Formula & Space group & Case & Method & Remark & Total-energy difference E − E(ordered R3) [meV per atom] \\
\hline
Al$_{3}$GaO$_{6}$ & R-3, rhombohedral & ordered, space group R-3, 29% unlike pairs & DFT (PBE) & doubtful: it includes the strain energy of another functional's geometry & 1.596 \\
Ga$_{3}$InO$_{6}$ & R32, rhombohedral & - & DFT (PBE) & doubtful: it includes the strain energy of another functional's geometry & 0.526 \\
BiGa$_{2}$InO$_{6}$ & R-3, rhombohedral & ordered, space group R-3, 0% unlike pairs & DFT-LDA & doubtful: it includes the strain energy of another functional's geometry & -9.460 \\
AlGa$_{3}$O$_{6}$ & R-3, rhombohedral & - & MACE-MPA-0 (machine-learned potential) & - & 4.075 \\
AlGa$_{2}$O$_{6}$Sc & R-3, rhombohedral & ordered, space group R-3, 100% unlike pairs & DFT (PBEsol) & doubtful: it includes the strain energy of another functional's geometry & 12.57 \\
CdP$_{2}$S$_{6}$Sn & R-3, rhombohedral & ordered, space group R-3, 100% unlike pairs & PET-OMat-S (machine-learned potential) & doubtful: it includes the strain energy of another functional's geometry & -0.546 \\
Mg$_{2}$O$_{6}$SiTi & R-3, rhombohedral & ordered, space group R-3, 0% unlike pairs & r2SCAN meta-GGA & - & 4.942 \\
In$_{3}$O$_{6}$Sc & R32, rhombohedral & ordered, space group R32, 38% unlike pairs & SevenNet-l3i5+D3(BJ) (machine-learned potential) & - & 0.478 \\
GaO$_{6}$Sc$_{3}$ & R32, rhombohedral & ordered, space group R32, 38% unlike pairs & SevenNet-0 (machine-learned potential) & - & 0.240 \\
Ga$_{3}$O$_{6}$Sc & R32, rhombohedral & - & HSE06 hybrid DFT & doubtful: it includes the strain energy of another functional's geometry & 9.608 \\
GaInO$_{6}$Sc$_{2}$ & R-3, rhombohedral & ordered, space group R-3, 0% unlike pairs & MACE-MPA-0 (machine-learned potential) & - & 4.909 \\
Li2NbTaO6 & R-3 & R-3 order with 0% unlike pairs & DFT (PBE) & - & -1.135 \\